Computed values

r2SCAN predicts that lead silicide (PbSi₃) (space group P4̄m2, #115) has a bulk modulus K of 70 GPa.

r2SCAN+rVV10 gives Sc₂CF₂ (space group P3̄m1, #164) (remark: doubtful) a bulk modulus K of 89 GPa.

PBEsol gives Hf3Ru4Al (space group R-3m) a bulk modulus K of 216 GPa.

PET-MAD-S 1.6 (machine-learned potential) gives B2Al3NP4 (space group R3m) a bulk modulus K of 118 GPa.